First-principles data

- gaseous SbMe2(SiMe3): PBE0-D3(BJ) μ 1.15 D, HOMO energy level -6.03 eV, calculated E_LUMO − E_HOMO 5.71 eV, zero-point correction 482.8 kJ mol⁻¹, molar entropy under standard conditions of pressure, 298 K 492 J/(mol K), harmonic wavenumber of the most intense infrared absorption 859 cm⁻¹
- neutral Xe atom interacting with a neutral Cs atom in vacuum, lowest state found, a positive value means Cs is the positive end of the dipole: scalar-relativistic r2SCAN dipole moment at a separation of 3.75 Å -1.82 D, dipole moment at a separation of 4 Å -1.65 D
- gaseous Sn3(Me)6S3, from the crystal with space group P43212, 4 formula units per primitive cell: rev-vdW-DF2 μ 1.50 D, mean bond length ⟨d(Sn–S)⟩ 2.438 Å, mean bond length ⟨d(Sn–C)⟩ 2.159 Å
- an isolated pair of neutral Cs and Pt atoms, lowest electronic state found, positive if the Pt end is positive: scalar-relativistic r2SCAN dipole moment at a separation of 0.4 Å -3.02 D, dipole moment at a separation of 0.45 Å -3.92 D, dipole moment at a separation of 0.5 Å -1.42 D, dipole moment at a separation of 0.6 Å -3.60 D, dipole moment at a separation of 0.7 Å -2.71 D, dipole moment at a separation of 0.8 Å -0.52 D
- gaseous Mo(CH2CHCH2)(C2H5)CpI(CO): ωB97X-D3(BJ) μ 6.07 D
- gaseous HfCl2(NEtMe), name: dichloro(ethylmethylamido)hafnium: ωB97M-V without VV10//ωB97X-D3(BJ) dipole moment μ 3.47 D
- gaseous Ti(SiCl3)Cl3: PBE0-D3(BJ) μ 1.59 D, HOMO energy level -8.20 eV, calculated E_LUMO − E_HOMO 4.45 eV, zero-point correction 27.4 kJ mol⁻¹, molar entropy under standard conditions of pressure, 298 K 472 J/(mol K), harmonic wavenumber of the most intense infrared absorption 580 cm⁻¹
- neutral S atom interacting with a neutral I atom in vacuum, lowest state found, a positive value means I is the positive end of the dipole: scalar-relativistic r2SCAN dipole moment at a separation of 0.25 Å 4.46 D, dipole moment at a separation of 0.3 Å 0.79 D, dipole moment at a separation of 0.35 Å 4.16 D, dipole moment at a separation of 0.4 Å -2.93 D, dipole moment at a separation of 0.45 Å -2.68 D, dipole moment at a separation of 0.5 Å -3.04 D
- gaseous SrF2, name: strontium difluoride: ωB97M-V without VV10//ωB97X-D3(BJ) dipole moment μ 5.79 D
- gaseous InCpCl2: PBE0-D3(BJ) μ 3.03 D, HOMO energy level -7.33 eV, calculated E_LUMO − E_HOMO 5.19 eV, zero-point correction 223.5 kJ mol⁻¹, molar entropy under standard conditions of pressure, 298 K 411 J/(mol K), harmonic wavenumber of the most intense infrared absorption 787 cm⁻¹
- gaseous SiH3(SMe): PBE0-D3(BJ) μ 1.43 D, HOMO energy level -6.96 eV, calculated E_LUMO − E_HOMO 6.67 eV, zero-point correction 167.4 kJ mol⁻¹, molar entropy under standard conditions of pressure, 298 K 311 J/(mol K), harmonic wavenumber of the most intense infrared absorption 909 cm⁻¹
- gaseous PF4: PBE0-D3(BJ) μ 0.49 D, HOMO energy level -7.95 eV, calculated E_LUMO − E_HOMO 4.45 eV, zero-point correction 31.2 kJ mol⁻¹, molar entropy under standard conditions of pressure, 298 K 303 J/(mol K), harmonic wavenumber of the most intense infrared absorption 858 cm⁻¹
- gaseous Nb(O)H, name: hydridooxoniobium: ωB97M-V without VV10//ωB97X-D3(BJ) dipole moment μ 4.62 D
- gaseous Co(N(CH3)2)(CO)3: ωB97X-D3(BJ) (remark: a ground state's spin is unsure) μ 0.38 D
- gaseous AlCl3(SMe2): PBE0-D3(BJ) μ 6.22 D, HOMO energy level -8.55 eV, calculated E_LUMO − E_HOMO 7.92 eV, zero-point correction 217.5 kJ mol⁻¹, molar entropy under standard conditions of pressure, 298 K 441 J/(mol K), harmonic wavenumber of the most intense infrared absorption 572 cm⁻¹
- gaseous PH2(iPr): PBE0-D3(BJ) μ 1.33 D, HOMO energy level -7.08 eV, calculated E_LUMO − E_HOMO 6.82 eV, zero-point correction 292.7 kJ mol⁻¹, molar entropy under standard conditions of pressure, 298 K 323 J/(mol K), harmonic wavenumber of the most intense infrared absorption 2390 cm⁻¹
- gaseous SiH3I: ωB97X-D3(BJ) μ 1.18 D
- gaseous SiH(NiPr2), name: (diisopropylamido)hydridosilicon: ωB97M-V without VV10//ωB97X-D3(BJ) dipole moment μ 2.22 D
- gaseous GaH3(PH3): PBE0-D3(BJ) μ 3.78 D, HOMO energy level -7.89 eV, calculated E_LUMO − E_HOMO 7.23 eV, zero-point correction 122.4 kJ mol⁻¹, molar entropy under standard conditions of pressure, 298 K 307 J/(mol K), harmonic wavenumber of the most intense infrared absorption 1941 cm⁻¹
- gaseous Ir(acac)(NH2)2(CO)2, acac: acetylacetonate: ωB97X-D3(BJ) μ 3.06 D
- gaseous PClBr2, name: dibromochlorophosphine: ωB97M-V without VV10//ωB97X-D3(BJ) dipole moment μ 0.47 D, isotropic static electronic polarizability 12.7 Å^3
- gaseous Ti(OMe)4(OH2): PBE0-D3(BJ) μ 0.33 D, HOMO energy level -7.42 eV, calculated E_LUMO − E_HOMO 6.57 eV, zero-point correction 505.1 kJ mol⁻¹, molar entropy under standard conditions of pressure, 298 K 555 J/(mol K), harmonic wavenumber of the most intense infrared absorption 1143 cm⁻¹
- gaseous Sn(SiH3)(CH3)3: ωB97X-D3(BJ) μ 0.91 D
- neutral Ca atom interacting with a neutral Ga atom in vacuum, lowest state found, a positive value means Ga is the positive end of the dipole: scalar-relativistic r2SCAN dipole moment at a separation of 0.5 Å -3.26 D, dipole moment at a separation of 0.6 Å -3.22 D, dipole moment at a separation of 0.7 Å -3.88 D, dipole moment at a separation of 0.8 Å -4.43 D, dipole moment at a separation of 0.9 Å -4.91 D, dipole moment at a separation of 1 Å -5.25 D